Computed values

RPBE on rescaled r2SCAN geometries gives the phosphorus interstitial (P_{i}) in ruthenium (Ru) [#194] (lowest-energy site, P coordinated by 6 Ru, P from PH3 with H2 released) (remark: not checked against measurements; the small cell strains the interstitial, raising its energy) a solution energy (without zero-point energy) of 3.25 eV and a solution energy (with zero-point energy from r2SCAN) of 3.12 eV.
optB86b-vdW on r2SCAN geometries predicts that Cu on C's site in Ti2AlC [P63/mmc] (remark: not checked against measurements) has a solution energy (against bulk Cu and diamond) of 5.60 eV.
HSE06 on r2SCAN geometries predicts that an extra Cd atom in organosilicate glass (SiCOH) whose bridges are one-quarter CH2 (q = +1 e, Fermi level in mid-gap, arithmetic mean over the global-minimum sites of the cells) (remark: not checked against measurements; the glass is a bond-switching model) has a solution energy (against a free Cd atom) of 1.41 eV.
r²SCAN gives the oxygen interstitial (O_{i}) in niobium (Nb) [#229] (O absorbed from O2 gas into its preferred site, coordinated to 6 Nb) (remark: this method missed its lab check on heats of solution) a solution energy (without zero-point energy) of -4.33 eV and a solution energy (with zero-point energy) of -4.30 eV.
r2SCAN+rVV10 on rescaled r2SCAN geometries predicts that F trapped at a vacancy of W in WN [Pm-3m] (F next to 3 W, host N displaced off the lattice sites, including the vacancy's formation, F taken from F2 gas, removed W referred to the pure element) (remark: not checked against measurements) has a solution energy (without zero-point energy) of -0.35 eV and a solution energy (with zero-point energy from r2SCAN) of -0.32 eV.
RPBE on rescaled r2SCAN geometries predicts that the V_Ti–F complex in TiAlN2 [#141] (F next to 2 Ti and 5 N and 1 Al, one Al atom moved from its own site to a site of Ti, including the vacancy's formation, F taken from HF with release of H2, removed Ti referred to the pure element) (remark: not checked against measurements) has a solution energy (without zero-point energy) of 5.63 eV and a solution energy (with zero-point energy from r2SCAN) of 5.60 eV.
RPBE on r2SCAN geometries predicts that Ru on N's site in NbN [P-6m2] (remark: not checked against measurements; may not be converged with the cell's size) has a solution energy (against bulk Ru and N2) of 8.94 eV.
optB86b-vdW on r2SCAN geometries gives a tungsten-for-titanium substitution (W_{Ti}) in dititanium nitride (Ti2N) [#136] (chemical potentials bounded by the elemental phases or spontaneous vacancy formation, competing compounds not considered) (remark: not checked against measurements) a solution energy (Ti-rich, W from bulk W) of 1.46 eV and a solution energy (N-rich, W from bulk W) of -0.72 eV.
RPBE on r2SCAN geometries gives a ruthenium-for-carbon substitution (Ru_{C}) in vanadium aluminum carbide (V2AlC) [#194] (remark: not checked against measurements) a solution energy (against bulk Ru and diamond) of 5.33 eV.
r²SCAN predicts that the germanium interstitial (Ge_{i}) in tantalum carbide (TaC) [#225] (remark: not checked against measurements; it pushes an atom of C off its site) has a solution energy (against bulk Ge) of 9.24 eV.
r2SCAN+rVV10 on r2SCAN geometries predicts that ruthenium interstitial in amorphous Hf2Si2O5N2 (q = 0, average of the lowest-energy sites of the cells) (remark: not checked against measurements; a learned potential made the glass; an electronic state is unsure) has a solution energy (against bulk Ru) of 2.66 eV and a solution energy (against a free Ru atom) of -4.01 eV.
r2SCAN+rVV10 gives one CO molecule in organosilicate glass (SiCOH) with CH3/Si = 1/3 (Si30C10O55H30 model) (energetically preferred site in one glass model, centered 3.03 Å from the nearest atom of the unperturbed network, closest approach C–H at 2.91 Å) (remark: not checked against measurements; the glass is a bond-switching model) a solution energy (from the free gas, negative if bound) of -0.24 eV and a zero-point correction to the solution energy of 0.02 eV.
r²SCAN gives the V_Si–P complex in titanium disilicide (TiSi2) [#70] (P coordination: 5 Ti + 9 Si, vacancy E_f included, P ref.: PH3 with H2 evolved, Si ref.: pure element) (remark: not checked against measurements) a solution energy (without zero-point energy) of -0.48 eV and a solution energy (with zero-point energy) of -0.67 eV.
DD-PBE0 on r2SCAN geometries gives an extra In atom in amorphous SiOCN with 11% H (charge +2, Fermi level at mid-gap, mean over cells' lowest sites) (remark: not checked against measurements; the glass is a bond-switching model; charge or spin leaves the guest in some cells) a solution energy (against a free In atom) of 1.00 eV.
r²SCAN gives the bound vacancy–boron pair in iridium (Ir) [#225] (B coordination: 5 Ir, incl. E_f(vacancy), B source: B2H6, H2 released) (remark: not checked against measurements) a solution energy (without zero-point energy) of 1.59 eV and a solution energy (with zero-point energy) of 1.25 eV.
r2SCAN+rVV10 on r2SCAN geometries predicts that an extra Cu atom in amorphous Al3O3N (charge +1, Fermi level at mid-gap, mean over cells' lowest sites) (remark: not checked against measurements; a learned potential made the glass; the glass settled further in some cells) has a solution energy (against bulk Cu) of 1.13 eV and a solution energy (against a free Cu atom) of -3.00 eV.
PBEsol on r2SCAN geometries predicts that the lithium interstitial (Li_{i}) in tungsten disilicide (WSi2) [#139] (remark: not checked against measurements; may not be converged with the cell's size) has a solution energy (against bulk Li) of 3.52 eV.
r2SCAN+rVV10 predicts that one Ne atom in amorphous ZrO2 (at one cell's lowest site, centred 2.28 Å from the nearest atom of the undisturbed glass, closest contact Ne to O 2.48 Å) (remark: not checked against measurements; a learned potential made the glass) has a solution energy (from the free gas, negative if bound) of 0.29 eV and a zero-point correction to the solution energy of 0.03 eV.
RPBE on r2SCAN geometries gives a germanium-for-silicon substitution (Ge_{Si}) in cobalt disilicide (CoSi2) [#225] (chemical potentials bounded by the elemental phases or spontaneous vacancy formation, competing compounds not considered) (remark: not checked against measurements) a solution energy (Co-rich, Ge from bulk Ge) of 0.10 eV and a solution energy (Si-rich, Ge from bulk Ge) of 0.72 eV.
PBEsol on r2SCAN geometries predicts that tungsten interstitial in amorphous W2C (relaxation started from the biggest holes in the network, averaged over sites) (remark: not checked against measurements; a learned potential made the glass; the glass settled further at some sites) has a solution energy (against bulk W) of 0.95 eV.
PBEsol on r2SCAN geometries predicts that a lithium-for-molybdenum substitution (Li_{Mo}) in molybdenum disilicide (MoSi2) [#139] (remark: not checked against measurements; may not be converged with the cell's size) has a solution energy (against bulk Li and bulk Mo) of 2.72 eV.
r2SCAN+rVV10 on r2SCAN geometries gives ruthenium interstitial in amorphous TiO2 (q = +3 e, Fermi level in mid-gap, arithmetic mean over the global-minimum sites of the cells) (remark: not checked against measurements; a learned potential made the glass) a solution energy (against bulk Ru) of -0.69 eV and a solution energy (against a free Ru atom) of -7.36 eV.
RPBE on rescaled r2SCAN geometries predicts that the chlorine interstitial (Cl_{i}) in molybdenum (Mo) [#229] (preferred site, Cl chemical potential from Cl2(g)) (remark: not checked against measurements) has a solution energy (without zero-point energy) of 6.27 eV and a solution energy (with zero-point energy from r2SCAN) of 6.34 eV.
r²SCAN predicts that gallium interstitial in amorphous InGaZnO4 (q = +3 e, Fermi level in mid-gap, arithmetic mean over the global-minimum sites of the cells) (remark: not checked against measurements; a learned potential made the glass) has a solution energy (against bulk Ga) of -3.95 eV and a solution energy (against a free Ga atom) of -6.79 eV.